{"formula": "amorphous GeSe", "case": "reaction Ge-Ge + H2 → Ge-H + H-Ge of one molecule with one Ge-Ge bond, at one 2.65 Å bond picked for a low transition state, with the attacked Ge bonded to 2 Se and 2 Ge, and the leaving Ge to 2 Se and 2 Ge at angles of 92°, 114° and 116° to the bond, in the product", "xc": "r2SCAN+rVV10", "remark": "a learned potential made the glass", "distance between the attacked and leaving Ge atoms [Å]": 3.95, "Ge–H distance (attacked atom to the molecule's attacking atom) [Å]": 1.53, "attacking hydrogen–transferred hydrogen separation [Å]": 1.70, "Ge(leaving)–H(transferred) distance [Å]": 1.55}